Relaxed structures from a DFT study of the aqueous equilibrium [Hf(OH)4(H2O)2] + C3H7NO3 ⇌ [Hf(C3H6NO3)(OH)3(H2O)] + 2 H2O; ligand, in any protonation state: L-serinate

They can include metastable forms and fragments. Learned potentials proposed many of the starting structures.

A dissolved species (3 C, 13 H, 1 Hf, 1 N and 8 O atoms, singlet), relaxed in B3LYP-D4 in a continuum of water:
26
pbc="F F F"
Hf 0.29 1.978 -0.072
N -1.352 -1.609 0.973
C 0.092 -1.99 1.016
C 0.565 -2.521 -0.349
O 0.435 -1.607 -1.418
C 0.942 -0.809 1.512
O 0.415 0.355 1.402
O 2.066 -1.051 1.958
H -1.929 -2.399 0.656
H -1.692 -1.332 1.902
H 0.19 -2.81 1.74
H -0.037 -3.409 -0.596
H 1.611 -2.847 -0.221
O -1.434 2.622 0.816
O 0.191 3.143 -1.731
O 1.554 3.125 1.01
O -1.3 0.476 -1.069
O 1.634 0.697 -1.077
H -1.517 -0.809 0.329
H 1.027 -0.802 -1.29
H -2.311 2.23 0.72
H -0.443 3.869 -1.811
H 1.933 3.949 0.676
H -2.037 0.809 -1.604
H -0.883 -0.271 -1.553
H 1.99 1.012 -1.92

A dissolved species (3 C, 11 H, 1 Hf, 1 N and 7 O atoms, singlet), relaxed in B3LYP-D4 in a continuum of water:
23
pbc="F F F"
Hf 0.933 -0.306 1.417
N -0.84 0.993 -1.773
C -1.416 -0.315 -1.324
C -0.324 -1.395 -1.34
O 0.708 -1.133 -0.443
C -2.03 -0.154 0.08
O -1.218 0.164 1.02
O -3.241 -0.356 0.235
H -0.421 0.899 -2.709
H -1.561 1.723 -1.836
H -2.206 -0.58 -2.036
H 0.063 -1.464 -2.376
H -0.823 -2.357 -1.117
O 1.162 1.744 0.129
O 0.556 -1.985 2.49
O 0.703 0.965 2.994
O 2.962 -0.332 1.402
H -0.094 1.332 -1.125
H 2.042 1.88 -0.26
H 0.968 2.552 0.633
H 0.604 -2.857 2.074
H -0.04 1.536 3.222
H 3.514 -0.554 0.641

A dissolved species (3 C, 11 H, 1 Hf, 1 N and 7 O atoms, singlet), relaxed in B3LYP-D4 in a continuum of water:
23
pbc="F F F"
Hf -0.908 -0.664 -1.394
N 1.969 0.696 0.71
C 1.002 0.105 1.682
C -0.309 0.893 1.691
O -0.919 0.979 0.395
C 0.775 -1.386 1.348
O 0.232 -1.636 0.214
O 1.101 -2.244 2.175
H 1.629 0.573 -0.315
H 2.1 1.7 0.892
H 1.442 0.174 2.685
H -0.126 1.91 2.066
H -1.012 0.388 2.368
O -1.739 0.843 -2.476
O -2.609 -1.303 -0.488
O 0.985 0.233 -1.722
O -0.809 -2.175 -2.717
H 2.892 0.253 0.795
H -0.757 1.855 0.011
H -2.686 1.034 -2.452
H -3.014 -1.052 0.352
H 1.018 1.002 -2.308
H -0.258 -2.179 -3.512

A dissolved species (3 C, 11 H, 1 Hf, 1 N and 7 O atoms, singlet), relaxed in B3LYP-D4 in a continuum of water:
23
pbc="F F F"
Hf 0.431 0.299 0.784
N -0.375 -1.331 -0.78
C -1.142 -0.452 -1.684
C -2.182 0.246 -0.783
O -1.541 0.732 0.372
C -0.166 0.608 -2.203
O 0.683 1.006 -1.315
O -0.244 1.056 -3.353
H -0.992 -2.019 -0.341
H 0.342 -1.856 -1.286
H -1.622 -0.98 -2.52
H -2.679 1.058 -1.343
H -2.957 -0.498 -0.514
O 2.367 -0.745 0.006
O -0.419 1.31 2.702
O 1.719 1.827 1.242
O 0.548 -1.254 2.094
H 2.782 -0.3 -0.752
H 0.863 -2.125 1.818
H 2.483 1.969 0.666
H -1.187 0.867 3.098
H 3.067 -0.847 0.671
H 0.221 1.429 3.423

A dissolved species (3 C, 11 H, 1 Hf, 1 N and 7 O atoms, singlet), relaxed in B3LYP-D4 in a continuum of water:
23
pbc="F F F"
Hf 0.121 -1.838 -0.223
N -0.243 0.069 1.201
C -1.02 1.164 0.577
C -0.188 2.421 0.349
O 0.827 2.152 -0.624
C -1.646 0.682 -0.747
O -1.24 -0.464 -1.179
O -2.472 1.39 -1.328
H -0.752 -0.295 2.011
H 0.645 0.417 1.571
H -1.853 1.459 1.233
H -0.848 3.227 -0.007
H 0.268 2.731 1.303
O -1.416 -2.893 0.533
O 1.482 -2.375 1.147
O 0.588 -2.999 -1.805
O 1.631 -0.334 -1.112
H 1.45 2.894 -0.664
H -2.318 -2.86 0.185
H 1.818 -1.935 1.938
H 1.167 -2.76 -2.54
H 1.441 0.63 -0.95
H 2.558 -0.482 -0.87

A dissolved species with 12 outer waters (3 C, 35 H, 1 Hf, 1 N and 19 O atoms, singlet), relaxed in B3LYP-D4 in a continuum of water:
59
pbc="F F F"
Hf 0.204 -0.705 0.147
N -1.014 -1.558 -1.717
C -1.747 -0.354 -2.154
C -2.588 0.072 -0.935
O -1.783 -0.004 0.23
C -0.701 0.73 -2.392
O 0.223 0.745 -1.507
O -0.771 1.55 -3.326
H -1.678 -2.293 -1.428
H -0.442 -1.94 -2.474
H -2.376 -0.51 -3.041
H -2.98 1.093 -1.079
H -3.448 -0.612 -0.845
O 1.897 -1.459 -1.207
O -0.081 -0.525 2.343
O 1.747 0.568 0.754
O 0.229 -2.702 0.71
H 2.439 -0.699 -1.543
H 0.058 -3.385 0.047
H 2.335 0.84 0.025
H -0.432 -1.285 2.861
H 2.501 -2.007 -0.646
H 0.262 0.185 2.956
O 0.758 1.458 3.914
H 0.848 2.139 3.206
H 1.658 1.321 4.248
O -1.001 -2.971 3.056
H -0.606 -3.566 3.71
H -0.502 -3.099 2.204
O 1.306 4.426 -0.71
H 1.134 3.919 0.124
H 2.017 5.045 -0.485
O -1.936 2.402 1.425
H -1.891 1.485 1.04
H -2.29 2.283 2.318
O -3.046 -3.48 -0.548
H -3.138 -2.949 0.281
H -2.652 -4.317 -0.263
O -3.213 -1.843 1.692
H -2.672 -1.13 1.271
H -2.595 -2.272 2.316
O 1.801 2.898 -2.982
H 1.639 3.453 -2.182
H 0.929 2.489 -3.167
O 0.765 2.934 1.549
H -0.216 2.812 1.493
H 1.132 2.065 1.223
O 3.215 0.853 -1.784
H 4.15 0.932 -2.024
H 2.742 1.578 -2.27
O 3.036 -2.967 0.808
H 2.066 -3.054 0.941
H 3.279 -2.225 1.412
O 3.482 -0.698 2.371
H 2.814 -0.188 1.833
H 3.082 -0.787 3.249
O -2.946 1.505 -5.03
H -2.167 1.519 -4.426
H -2.834 2.286 -5.593

A dissolved species with 12 outer waters (3 C, 35 H, 1 Hf, 1 N and 19 O atoms, singlet), relaxed in B3LYP-D4 in a continuum of water:
59
pbc="F F F"
Hf 0.004 0.496 -0.011
N -1.109 -1.448 -0.834
C -1.795 -0.888 -2.013
C -2.693 0.238 -1.464
O -1.929 1.028 -0.581
C -0.733 -0.233 -2.891
O 0.215 0.329 -2.217
O -0.824 -0.186 -4.124
H -1.802 -1.822 -0.169
H -0.492 -2.221 -1.104
H -2.376 -1.624 -2.587
H -3.1 0.841 -2.294
H -3.544 -0.224 -0.931
O 1.708 -0.952 -0.21
O -0.515 2.309 1.22
O 1.611 1.819 -0.235
O -0.169 -0.413 1.854
H 1.639 -1.816 -0.698
H 0.033 -1.36 1.866
H 2.388 1.422 -0.655
H -1.409 2.338 1.641
H 2.372 -1.038 0.527
H 0.186 2.658 1.822
O 0.83 3.602 -2.171
H 1.131 2.98 -1.458
H 1.543 4.252 -2.254
O -2.659 -0.828 5.662
H -2.104 -1.572 5.946
H -2.29 -0.061 6.128
O 1.823 0.401 3.469
H 1.652 0.179 4.396
H 1.013 0.121 2.958
O 2.705 0.326 -3.347
H 1.813 0.422 -2.935
H 3.323 0.345 -2.601
O 1.918 2.922 2.268
H 2.023 2.576 1.347
H 1.985 2.115 2.823
O -3.165 1.965 1.658
H -3.124 1.153 2.214
H -2.9 1.632 0.764
O -3.268 -2.41 1.079
H -3.107 -1.763 1.809
H -3.096 -3.277 1.472
O 3.479 -1.005 1.798
H 3.67 -1.889 2.146
H 2.972 -0.548 2.513
O 2.293 -2.288 -4.072
H 2.522 -1.348 -3.857
H 3.127 -2.699 -4.345
O -2.656 -0.448 2.903
H -2.63 -0.591 3.875
H -1.71 -0.401 2.599
O 1.321 -3.135 -1.685
H 1.703 -2.905 -2.573
H 1.744 -3.965 -1.421
O 0.158 2.499 -4.684
H 0.408 2.825 -3.791
H -0.11 1.569 -4.545

A dissolved species with 12 outer waters (3 C, 35 H, 1 Hf, 1 N and 19 O atoms, singlet), relaxed in B3LYP-D4 in a continuum of water:
59
pbc="F F F"
Hf 0.353 -1.445 0.587
N -0.562 0.265 -2.737
C -1.479 -0.879 -2.459
C -0.667 -2.182 -2.36
O 0.327 -2.125 -1.375
C -2.251 -0.603 -1.159
O -1.565 -0.612 -0.081
O -3.476 -0.399 -1.19
H -0.008 0.112 -3.61
H -1.085 1.159 -2.796
H -2.189 -0.95 -3.292
H -0.216 -2.376 -3.349
H -1.384 -3.001 -2.162
O 1.013 0.539 -0.359
O -0.618 -3.081 1.341
O 0.053 -0.318 2.295
O 2.295 -1.995 0.881
H 0.124 0.373 -1.961
H 1.963 0.756 -0.556
H 0.519 1.362 -0.087
H -0.68 -3.898 0.827
H -0.655 0.36 2.301
H 2.76 -2.613 0.301
O 4.067 -0.062 1.608
H 3.467 0.514 2.144
H 3.482 -0.833 1.39
O 1.705 3.674 1.438
H 0.902 3.407 0.934
H 2.404 3.751 0.771
O -4.104 -0.155 1.603
H -3.693 -0.969 1.989
H -3.958 -0.242 0.635
O -2.866 -2.365 2.757
H -2.133 -2.675 2.167
H -2.369 -2.002 3.522
O 2.139 1.367 2.982
H 1.986 2.18 2.45
H 1.392 0.761 2.746
O -0.541 2.621 0.244
H -1.08 2.721 -0.572
H -1.157 2.285 0.94
O 2.659 -1.353 -2.601
H 1.849 -1.641 -2.107
H 3.041 -0.634 -2.057
O 3.608 0.779 -0.905
H 4.024 1.619 -1.148
H 3.927 0.557 0.013
O 1.335 -0.325 -4.757
H 1.81 0.439 -5.117
H 1.914 -0.674 -4.029
O -2.073 1.552 2.235
H -2.863 0.985 2.025
H -2.319 2.086 3.004
O -2.056 2.644 -2.116
H -2.967 2.364 -1.929
H -2.145 3.469 -2.62
O -0.998 -1.293 4.599
H -0.506 -0.992 3.789
H -0.46 -2.009 4.97

A dissolved species with 12 outer waters (3 C, 35 H, 1 Hf, 1 N and 19 O atoms, singlet), relaxed in B3LYP-D4 in a continuum of water:
59
pbc="F F F"
Hf 0.069 -0.176 0.632
N -1.825 0.691 -2.655
C -2.142 -0.677 -2.139
C -0.881 -1.541 -2.073
O 0.128 -0.968 -1.286
C -2.845 -0.526 -0.774
O -2.096 -0.398 0.256
O -4.085 -0.517 -0.733
H -1.265 0.647 -3.54
H -2.709 1.203 -2.839
H -2.852 -1.13 -2.843
H -0.516 -1.695 -3.104
H -1.183 -2.531 -1.684
O -0.265 1.846 -0.496
O 0.336 -1.934 1.582
O -0.574 0.843 2.326
O 2.046 0.368 0.616
H -1.271 1.229 -1.957
H 0.567 2.204 -0.914
H -0.618 2.546 0.112
H 0.82 -2.654 1.119
H -1.345 0.516 2.84
H 2.337 1.151 0.123
O 2.074 2.476 -1.617
H 2.143 3.252 -2.193
H 2.075 1.682 -2.219
O 1.835 0.177 -2.983
H 1.243 -0.266 -2.309
H 2.658 -0.367 -3.006
O 3.66 -1.631 -0.099
H 4.425 -1.643 0.494
H 3.089 -0.862 0.2
O 0.033 -2.804 4.165
H 0.132 -2.449 3.247
H -0.13 -2.02 4.728
O 4.092 -1.395 -2.79
H 4.914 -0.908 -2.95
H 4.031 -1.484 -1.806
O -0.083 0.521 -4.876
H 0.06 1.36 -5.338
H 0.712 0.402 -4.296
O -0.478 -0.477 5.721
H -0.425 -0.42 6.687
H 0.158 0.196 5.364
O -4.646 1.444 -2.791
H -4.917 2.288 -2.397
H -4.742 0.79 -2.07
O -2.604 -0.143 4.007
H -3.217 0.547 4.301
H -1.958 -0.246 4.745
O 1.953 -3.776 0.195
H 1.581 -3.962 -0.68
H 2.614 -3.058 0.043
O 1.127 1.235 4.35
H 1.069 2.168 4.605
H 0.535 1.144 3.549
O -1.234 3.319 1.551
H -0.996 2.45 1.982
H -0.612 3.966 1.915

A dissolved species with 12 outer waters (3 C, 37 H, 1 Hf, 1 N and 20 O atoms, singlet), relaxed in B3LYP-D4 in a continuum of water:
62
pbc="F F F"
Hf 0.644 0.806 -0.505
N -0.413 -2.951 0.385
C 0.962 -3.094 0.939
C 1.96 -3.577 -0.126
O 1.968 -2.809 -1.31
C 1.388 -1.757 1.551
O 0.911 -0.723 0.998
O 2.171 -1.742 2.517
H -0.749 -3.84 -0.004
H -1.061 -2.65 1.156
H 0.926 -3.851 1.732
H 1.69 -4.604 -0.412
H 2.956 -3.607 0.346
O -1.234 1.102 0.409
O 0.254 2.144 -1.996
O 1.583 2.088 0.762
O -0.681 -0.751 -1.624
O 2.215 -0.134 -1.442
H -0.467 -2.227 -0.359
H 2.152 -1.835 -1.181
H -2.045 0.708 0.059
H -0.616 2.588 -2.012
H 1.342 3.04 0.767
H -1.56 -0.373 -1.899
H -0.333 -1.277 -2.388
H 2.317 -0.167 -2.416
O 3.161 -4.068 3.651
H 2.513 -4.333 4.321
H 2.781 -3.253 3.247
O 0.438 -2.397 -3.458
H -0.078 -3.123 -3.839
H 0.961 -2.781 -2.709
O -2.488 3.086 3.518
H -3.399 2.891 3.784
H -2.05 2.202 3.441
O -1.731 -2.028 2.668
H -2.691 -2.116 2.759
H -1.54 -1.074 2.851
O 2.296 -0.448 -4.295
H 1.776 0.371 -4.48
H 1.627 -1.154 -4.186
O -1.18 0.673 3.046
H -1.206 0.829 2.06
H -0.228 0.791 3.271
O -1.893 3.634 0.82
H -2.25 3.62 1.735
H -1.611 2.683 0.678
O -2.965 0.479 -2.344
H -2.85 1.441 -2.159
H -3.77 0.222 -1.87
O -2.431 3.17 -1.883
H -2.82 3.868 -2.431
H -2.46 3.501 -0.959
O 0.9 1.91 -4.577
H 0.063 1.807 -5.054
H 0.64 2.009 -3.615
O 1.608 1.072 3.331
H 1.91 0.156 3.178
H 1.635 1.477 2.425
O 0.607 4.741 0.742
H 0.775 5.216 1.569
H -0.328 4.419 0.814

A dissolved species with 12 outer waters (3 C, 37 H, 1 Hf, 1 N and 20 O atoms, singlet), relaxed in B3LYP-D4 in a continuum of water:
62
pbc="F F F"
Hf 0.654 0.425 0.248
N -1 -3.161 0.512
C 0.332 -3.583 1.021
C 1.222 -4.098 -0.125
O 1.23 -3.252 -1.256
C 0.99 -2.434 1.79
O 0.525 -1.262 1.573
O 1.929 -2.69 2.554
H -1.45 -3.927 -0.004
H -1.625 -2.891 1.318
H 0.178 -4.41 1.726
H 0.831 -5.072 -0.455
H 2.236 -4.258 0.278
O -1.144 1.091 1.083
O 0.714 1.906 -1.173
O 1.871 1.376 1.573
O -0.811 -0.71 -1.154
O 2.04 -0.762 -0.761
H -0.931 -2.345 -0.128
H 1.574 -2.333 -1.046
H -1.976 0.958 0.604
H -0.131 2.368 -1.368
H 2.257 2.251 1.433
H -1.637 -0.181 -1.313
H -0.423 -0.875 -2.059
H 2.4 -0.436 -1.598
O -1.291 3.784 1.174
H -2.06 4.021 1.713
H -1.22 2.793 1.239
O 2.662 -0.192 3.673
H 2.433 0.417 2.926
H 2.498 -1.088 3.302
O -0.979 -3.898 -2.793
H -1.548 -3.118 -2.864
H -0.19 -3.578 -2.298
O 0.07 5.285 -2.695
H 0.257 5.164 -3.638
H 0.875 4.952 -2.226
O 0.399 -0.007 5.194
H 1.245 -0.039 4.675
H 0.467 0.791 5.739
O -2.436 -2.48 2.776
H -2.22 -1.55 3.066
H -3.403 -2.514 2.72
O -1.812 0.041 3.513
H -1.526 0.453 2.657
H -1.013 0.044 4.09
O -2.889 0.975 -1.416
H -3.589 0.844 -2.072
H -2.499 1.859 -1.607
O 2.119 4.205 -1.195
H 2.95 4.059 -1.671
H 1.692 3.309 -1.138
O -1.651 3.444 -1.545
H -1.597 3.707 -0.596
H -1.133 4.123 -2.039
O 1.811 1.217 -3.516
H 1.41 1.534 -2.658
H 1.642 1.924 -4.156
O 0.26 -1.013 -3.6
H 0.811 -0.194 -3.694
H -0.399 -0.966 -4.309

A dissolved species with 12 outer waters (3 C, 35 H, 1 Hf, 1 N and 19 O atoms, singlet), relaxed in B3LYP-D4 in a continuum of water:
59
pbc="F F F"
Hf 0.046 -1.429 0.17
N -0.008 0.31 1.813
C -0.607 1.583 1.363
C 0.442 2.695 1.223
O 1.473 2.381 0.289
C -1.343 1.369 0.038
O -1.036 0.297 -0.615
O -2.155 2.207 -0.371
H -0.572 -0.088 2.568
H 0.916 0.466 2.223
H -1.346 1.944 2.094
H -0.061 3.629 0.932
H 0.911 2.846 2.207
O -1.672 -2.183 0.884
O 1.314 -2.37 1.429
O 0.175 -2.384 -1.611
O 1.836 -0.144 -0.54
H 1.243 2.758 -0.607
H -2.518 -2.015 0.403
H 1.233 -2.28 2.409
H 0.758 -2.074 -2.325
H 1.746 0.808 -0.259
H 2.668 -0.478 -0.118
O -1.773 -1.949 3.592
H -1.816 -2.033 2.602
H -2.379 -1.228 3.816
O 0.769 3.285 -2.121
H 1.516 3.573 -2.667
H 0.379 2.511 -2.598
O 3.727 -1.278 1.003
H 4.422 -1.871 0.684
H 2.936 -1.843 1.225
O -2.674 -0.168 -4.121
H -1.812 0.294 -3.969
H -2.897 -0.024 -5.053
O 1.851 -0.625 -3.273
H 2.668 -0.478 -3.773
H 2.05 -0.372 -2.344
O -0.377 1.002 -3.216
H 0.416 0.446 -3.402
H -0.659 0.707 -2.321
O 0.965 -1.931 4.145
H 1.321 -1.018 4.235
H -0.01 -1.837 4.049
O -3.897 -1.792 -0.743
H -4.015 -0.856 -1.024
H -3.387 -2.183 -1.493
O -2.295 -2.652 -2.846
H -2.402 -1.835 -3.38
H -1.406 -2.566 -2.423
O -4.095 0.79 -1.875
H -3.419 1.34 -1.424
H -3.666 0.512 -2.714
O 2.157 0.596 4.39
H 2.641 0.9 3.582
H 1.536 1.312 4.594
O 3.526 1.292 2.101
H 3.702 0.404 1.724
H 2.954 1.729 1.442

A dissolved species with 12 outer waters (3 C, 35 H, 1 Hf, 1 N and 19 O atoms, singlet), relaxed in B3LYP-D4 in a continuum of water:
59
pbc="F F F"
Hf -1.009 0.326 -1.273
N -1.081 2.077 0.37
C -1.764 3.306 -0.087
C -0.784 4.473 -0.281
O 0.281 4.173 -1.176
C -2.562 3.018 -1.371
O -2.366 1.86 -1.916
O -3.331 3.869 -1.823
H -1.583 1.67 1.164
H -0.141 2.284 0.718
H -2.497 3.641 0.663
H -1.345 5.333 -0.676
H -0.376 4.753 0.703
O -2.342 -0.696 -0.193
O 0.632 -0.32 -0.217
O -0.956 -0.832 -2.927
O 0.424 1.741 -2.353
H 1.073 3.864 -0.655
H -2.792 -1.54 -0.431
H 1.509 0.013 -0.458
H -1.022 -0.559 -3.852
H 0.327 2.689 -2.079
H 1.395 1.538 -2.254
O 1.32 -2.71 2.899
H 1.34 -2.911 1.93
H 2.095 -3.145 3.284
O 3.406 -1.367 -2.576
H 3.94 -1.852 -1.929
H 2.549 -1.868 -2.63
O 1.052 -2.749 -2.677
H 0.33 -2.085 -2.79
H 1.006 -2.996 -1.729
O 1.764 2.409 2.662
H 2.541 2.384 3.24
H 1.399 1.487 2.674
O 2.407 3.178 0.11
H 2.193 2.85 1.018
H 2.634 2.389 -0.42
O -3.499 -3.133 -0.736
H -3.387 -3.379 -1.667
H -2.801 -3.639 -0.251
O -2.136 -0.531 2.532
H -1.192 -0.261 2.609
H -2.272 -0.59 1.553
O -1.457 -3.142 3.172
H -0.483 -3.046 3.236
H -1.776 -2.225 2.982
O 0.611 -0.034 2.467
H 0.62 -0.134 1.477
H 0.975 -0.886 2.791
O 3.012 1.21 -1.915
H 3.621 1.722 -2.469
H 3.189 0.255 -2.138
O 0.943 -3.006 0.17
H 0.064 -3.433 0.29
H 0.766 -2.037 0.062
O -1.487 -4.262 0.719
H -1.541 -3.917 1.654
H -1.431 -5.227 0.796
